Computed values

With r2SCAN meta-GGA, we obtain for Sr2NiPt4Si3 in #115 a bulk elastic modulus of 130 GPa.